Computed values

## the second transition state in the aqueous cleavage of the Ga-P bond of Ga(OH)2(H2O)-PH2 (a cluster model of GaP) by acetic acid, 3 further explicit waters, etchant at 1 mol/L, a path on which the metal first binds the new group; at this point: H transfer
ωB97M-V/SMD//B3LYP-D4 results
Wiberg bond order between the central Ga and the leaving P: 0.78
IAO net charge q(Ga) of the central atom: 1.15 e
partial charge on the leaving phosphorus from intrinsic atomic orbital analysis: 0.04 e

## GaP model cluster Ga(OH)2(H2O)-PH2 at the third transition state of its gallium–phosphorus bond cleavage by HF in aqueous medium, 4 further explicit waters, etchant at 1 mol/L, a path on which the metal first binds the new group; at this point: Ga-P breaks
ωB97M-V/SMD//B3LYP-D4 results
Wiberg bond order between the central Ga and the leaving P: 0.24
IAO net charge q(Ga) of the central atom: 1.33 e
partial charge on the leaving phosphorus from intrinsic atomic orbital analysis: 0.14 e

## second TS in the Ga-P bond-breaking reaction of the GaP model cluster Ga(OH)2(H2O)-PH2 with HF2⁻(aq), 3 further explicit waters, etchant at 1 mol/L, a path on which the metal first binds the new group; at this point: H transfer
ωB97M-V/SMD//B3LYP-D4 results
Wiberg bond order between the central Ga and the leaving P: 0.76
IAO net charge q(Ga) of the central atom: 1.22 e
partial charge on the leaving phosphorus from intrinsic atomic orbital analysis: 0.06 e

## second transition state of Ga-P bond breaking during aqueous etching of GaP with HCl (modeled by the GaCl2(H2O)-PH2 cluster), 3 further explicit waters, etchant at 1 mol/L, its parts already together, a path on which the metal first binds the new group; at this point: Ga-Cl forms
ωB97M-V/SMD//B3LYP-D4 results
Wiberg bond order between the central Ga and the leaving P: 0.69
IAO net charge q(Ga) of the central atom: 0.80 e
partial charge on the leaving phosphorus from intrinsic atomic orbital analysis: 0.34 e
Wiberg bond order of the Ga–Cl bond being formed: 0.31

## second transition state for Ga–P bond breaking in GaP etching by liquid water (cluster model Ga(OH)2(H2O)-PH2), 4 further explicit waters, in pure water, hydrolysis; at this point: Ga-P breaks
ωB97M-V/SMD//B3LYP-D4 results
Wiberg bond order between the central Ga and the leaving P: 0.32
IAO net charge q(Ga) of the central atom: 1.25 e
partial charge on the leaving phosphorus from intrinsic atomic orbital analysis: 0.18 e

## second intermediate in the aqueous oxidation of the Ga-P bond of Ga(OH)2(H2O)-PH2 (a cluster model of GaP) by Br2, 3 further explicit waters, etchant at 1 mol/L, multistep oxidation; at this point: with the bond whole and no new group other than water on the metal after the oxidant has split
ωB97M-V/SMD//B3LYP-D4 results
Wiberg bond order between the central Ga and the leaving P: 0.61
IAO net charge q(Ga) of the central atom: 1.22 e
partial charge on the leaving phosphorus from intrinsic atomic orbital analysis: 0.42 e

## the third transition state in the aqueous cleavage of the Ga-P bond of GaCl2(H2O)-PH2 (a cluster model of GaP) by HF, 3 further explicit waters, etchant at 1 mol/L, a path on which the metal first binds the new group; at this point: Ga-P breaks
ωB97M-V/SMD//B3LYP-D4 results
Wiberg bond order between the central Ga and the leaving P: 0.21
IAO net charge q(Ga) of the central atom: 1.03 e
partial charge on the leaving phosphorus from intrinsic atomic orbital analysis: 0.13 e

## the first transition state in the aqueous cleavage of the Ga-P bond of Ga(OH)2(H2O)-PH2 (a cluster model of GaP) by water (helped by NH3), 3 further explicit waters, etchant at 1 mol/L, hydrolysis; at this point: H transfer
ωB97M-V/SMD//B3LYP-D4 results
Wiberg bond order between the central Ga and the leaving P: 0.74
IAO net charge q(Ga) of the central atom: 1.17 e
partial charge on the leaving phosphorus from intrinsic atomic orbital analysis: 0.12 e

## first transition state for Ga–P bond cleavage in Ga(OH)2(H2O)-PH2 (GaP cluster model) by HCl in water, 3 further explicit waters, etchant at 1 mol/L, its parts already together, a path on which the metal first binds the new group; at this point: Ga-Cl forms
ωB97M-V/SMD//B3LYP-D4 results
remark: the vibrations don't confirm a saddle
Wiberg bond order between the central Ga and the leaving P: 0.98
IAO net charge q(Ga) of the central atom: 1.08 e
partial charge on the leaving phosphorus from intrinsic atomic orbital analysis: -0.18 e
Wiberg bond order of the Ga–Cl bond being formed: 0.15

## first transition state for hydrolysis of the Ga-P bond of the GaP cluster model Ga(OH)2(H2O)-PH2 in aqueous solution, no further explicit waters, etchant at 1 mol/L, hydrolysis; at this point: 2 H transfers
ωB97M-V/SMD//B3LYP-D4 results
Wiberg bond order between the central Ga and the leaving P: 0.75
IAO net charge q(Ga) of the central atom: 1.17 e
partial charge on the leaving phosphorus from intrinsic atomic orbital analysis: -0.05 e

## first transition state in the aqueous oxidation of the Ga-P bond of GaCl2(H2O)-PH2 (a cluster model of GaP) by H2O2, 3 further explicit waters, etchant at 1 mol/L, multistep oxidation; at this point: P-O forms, O-O breaks and H transfer
ωB97M-V/SMD//B3LYP-D4 results
remark: probably too high, as this functional overestimates saddles with a long O-O bond
Wiberg bond order between the central Ga and the leaving P: 0.88
IAO net charge q(Ga) of the central atom: 0.81 e
partial charge on the leaving phosphorus from intrinsic atomic orbital analysis: -0.01 e

## first transition state in the aqueous cleavage of the Ga-P bond of GaCl2(H2O)-PH2 (a cluster model of GaP) by acid hydrolysis with H3O⁺, 3 further explicit waters, etchant at 1 mol/L, hydrolysis; at this point: H transfer
ωB97M-V/SMD//B3LYP-D4 results
Wiberg bond order between the central Ga and the leaving P: 0.81
IAO net charge q(Ga) of the central atom: 0.85 e
partial charge on the leaving phosphorus from intrinsic atomic orbital analysis: 0.07 e

## intermediate in the aqueous oxidation of the Ga-P bond of GaCl2(H2O)-PH2 (a cluster model of GaP) by Br2, 3 further explicit waters, etchant at 1 mol/L, multistep oxidation; at this point: with the bond whole and no new group other than water on the metal after the oxidant has split
ωB97M-V/SMD//B3LYP-D4 results
Wiberg bond order between the central Ga and the leaving P: 0.43
IAO net charge q(Ga) of the central atom: 0.95 e
partial charge on the leaving phosphorus from intrinsic atomic orbital analysis: 0.39 e

## the first intermediate in the aqueous cleavage of the Ga-P bond of Ga(OH)2(H2O)-PH2 (a cluster model of GaP) by acetic acid, 3 further explicit waters, etchant at 1 mol/L, a path on which the metal first binds the new group; at this point: with the bond whole and a new group other than water on the metal
ωB97M-V/SMD//B3LYP-D4 results
Wiberg bond order between the central Ga and the leaving P: 0.97
IAO net charge q(Ga) of the central atom: 1.08 e
partial charge on the leaving phosphorus from intrinsic atomic orbital analysis: -0.20 e

## second intermediate in the aqueous oxidation of the Ga-P bond of Ga(OH)2(H2O)-PH2 (a cluster model of GaP) by Cl2, 3 further explicit waters, etchant at 1 mol/L, multistep oxidation; at this point: with the bond whole and no new group other than water on the metal after the oxidant has split
ωB97M-V/SMD//B3LYP-D4 results
Wiberg bond order between the central Ga and the leaving P: 0.62
IAO net charge q(Ga) of the central atom: 1.21 e
partial charge on the leaving phosphorus from intrinsic atomic orbital analysis: 0.52 e

## intermediate in the aqueous cleavage of the Ga-P bond of GaCl2(H2O)-PH2 (a cluster model of GaP) by acid hydrolysis with H3O⁺, 3 further explicit waters, etchant at 1 mol/L, hydrolysis; at this point: with the bond whole and no new group other than water on the metal
ωB97M-V/SMD//B3LYP-D4 results
Wiberg bond order between the central Ga and the leaving P: 0.57
IAO net charge q(Ga) of the central atom: 0.92 e
partial charge on the leaving phosphorus from intrinsic atomic orbital analysis: 0.28 e